Computed values

| crystal | space group | system | method | remark | H adsorption energy (HSE06) [eV] |
|---|---|---|---|---|---|
| Cd₂MgO₃ | P3̄m1 | (011̄2) surface | the study of adsorption in HSE06 (starting from r2SCAN's structures) | at this coverage | -0.165 |
| Cu2CdSiSeS3 | Cm | (010) surface | the study of adsorption in HSE06 (starting from r2SCAN's structures) | at this coverage | 0.74 |
| Al₂B₂Ru₃ | Cmmm | (111) surface | the study of adsorption in HSE06 (starting from r2SCAN's structures) | - | -0.628 |
| IrNTi₃ | Cmcm | (130) surface | the study of adsorption in HSE06 (starting from r2SCAN's structures) | - | -1.125 |
| Ag₂BaGeS₄ | I4̄2m | (001) surface | the study of adsorption in HSE06 (starting from r2SCAN+rVV10's structures) | - | 1.08 |
| CuPS₃ | P4₂/mnm | (101) surface | the study of adsorption in HSE06 (starting from r2SCAN+rVV10's structures) | - | 0.96 |
| MgNiGe2O6 | C2/c | (110) surface | the study of adsorption in HSE06 (starting from r2SCAN's structures) | - | 0.69 |
| Ca4As2S | I-42d | (100) surface | the study of adsorption in HSE06 (starting from r2SCAN's structures) | at this coverage | 0.81 |